First-principles data

compound  symmetry  system  method  result
InAlP2  P-4m2  -  r²SCAN  E$_{f}$ -0.5 eV per atom
GaAlP2  P1  neutral P vacancy (site 2 of 4), 32-atom cell, from the pure elements  PET-OMat-S (machine-learned potential)  E$_{f}$ 3.5 eV
PtNiAl$_{3}$  P3m1, #156  -  PBE  bulk modulus B 140 GPa
LaAuSb$_{2}$  P4/nmm, #129  -  RPBE  electronic density of states near the Fermi level (within about 0.4 eV) 0.280 states/eV per atom